Task: estimate the SevenNet-0 (machine-learned potential) result for Co₂Ni₃Ag [P4/mmm, #123].
Answer: atomic volume 12.2 Å^3/atom

Task: estimate the HSE06+D3(BJ) result for tellurium disulfide (TeS₂) [C2, #5].
Answer: calculated energy gap 1.69 eV

Q: What does hybrid DFT (HSE06) give for ordered Ga₀.₄Al₀.₆As [Cm, #8] (under uniaxial strain of -1.6% in the [100] direction)?
A: The calculated minimum direct band gap is 2.124 eV, the energy difference ΔE with respect to the unstrained lattice is 2.474 meV/atom and the σ (uniaxial, tension positive) is -2.161 GPa.

Q: What does PET-OMAD-S (machine-learned potential) give for InAlS3 [R3c]?
A: The atomic volume is 19.3 Å^3/atom.

Q: What does r²SCAN+D3(BJ) give for HfSn2Te6 [P-3m1]?
A: The cell parameter a is 4.063 Å, the unit-cell parameter c is 20.29 Å, the density is 6.764 g/cm³, the mean NN distance is 2.925 Å, the minimum distance from Te to its nearest neighbors is 2.901 Å and the longest center-to-vertex distance in the Te coordination polyhedron is 2.939 Å.

Q: What does PET-OMat-S (machine-learned potential) give for AlB₃P₂As₂ [P3m1, #156] ((0001) plane strained biaxially by +2%, remaining dimensions unchanged)?
A: The lowest optical phonon frequency at Γ (imaginary shown as negative) is 70.90 1/cm.

Task: estimate the DFT (r2SCAN) result for ScSb2S4Br [C2/m].
Answer: formation energy from the elements -1.00 eV per atom

Q: What does r²SCAN-L give for Sc3Cu2Al [P4/mmm]?
A: The average DOS within approximately ±0.2 eV of the Fermi level is 0.632 states/eV per atom.

Task: estimate the DFT (PBEsol) result for In₂AlGaSe₄ [I4̄2m, #121].
Answer: atomic volume 24.6 Å^3/atom

Q: What does DFT (PBEsol) give for BaCaMgTe₃ [Cmcm, #63] ((100) plane strained biaxially by +3%, remaining dimensions unchanged) (remark: without LO-TO splitting)?
A: The highest optical phonon frequency at Γ is 270 1/cm.

Q: What does DFT (r2SCAN) give for BaRuCdH₆ [Cm, #8]?
A: The formation energy from the elements is -0.34 eV per atom.

Task: estimate the SevenNet-0 (machine-learned potential) result for potassium peroxydicarbonate (KCO₃) [R3̄c, #167].
Answer: c44 7.71 GPa, Poisson's ratio νH in the Hill approximation 0.344, polycrystalline longitudinal sound velocity 3.824 km s⁻¹, aggregate shear-wave velocity VS 1.867 km s⁻¹ and Debye temperature ΘD from the average sound velocity 237.1 K

Q: What does DFT (r2SCAN) give for Pb₄MgS₃Se₂ [I4mm, #107]?
A: The directional harmonic mean hole mass ⟨1/mh*⟩⁻¹ is 0.287 m₀.

Task: estimate the DFT (r2SCAN) result for Zn₃AsI₃ [Pm, #6].
Answer: lowest optical phonon frequency at Γ (imaginary shown as negative) 36.64 1/cm, direction-averaged optical dielectric constant 5.555 and zero-frequency electronic refractive index (directional average) 2.357

Task: estimate the DFT (LDA) result for Mn₂B₂Si [Cmmm, #65] ((001) in-plane biaxial strain of -2.4%).
Answer: atomic volume 7.9 Å^3/atom

Task: estimate the DFT (PBEsol) result for Pb₄Zn₂SeTe₅ [P3m1, #156].
Answer: density 8.014 g/cm³, mean NN distance 2.971 Å, cell parameter a 4.315 Å, unit-cell parameter c 21.54 Å and average distance from the Zn site to its 6 nearest neighbors 2.885 Å

Q: What does SevenNet-0 (machine-learned potential) give for BaVN₂ [P4/nmm, #129]?
A: The atomic volume is 15.8 Å^3/atom.

Task: estimate the r²SCAN50 result for HgHBr [P1, #1].
Answer: calculated energy gap 4.93 eV

Q: What does HSE12 give for NbCu₃ [Pm3̄m, #221]?
A: The average DOS within approximately ±0.2 eV of the Fermi level is 0.742 states/eV per atom and the average band velocity magnitude at EF is 3.065 10⁵ m/s.

Task: estimate the WC result for HfHgS₂ [P3m1, #156] (remark: doubtful: the gap is so narrow that the bands may be inverted).
Answer: me* 0.43 m₀

Task: estimate the MACE-MPA-0 (machine-learned potential) result for Cu₂NiIn [P4/mmm, #123].
Answer: atomic volume 13.9 Å^3/atom

Task: estimate the DFT (r2SCAN) result for Al5As3O3 [Pmm2].
Answer: me* 0.25 m₀

Q: What does DFT (LDA) give for LiNbO3-type zinc metagermanate (under uniaxial strain of -2% in the [112̄0] direction)?
A: The atomic volume is 9.2 Å^3/atom.

Task: estimate the r²SCAN+rVV10 result for GeBi₄Te₇ [P3̄m1, #164] ((0001) in-plane biaxial strain of -3%).
Answer: energy difference ΔE with respect to the unstrained lattice 14.54 meV/atom and ⟨σ∥⟩ (tension positive) -2.394 GPa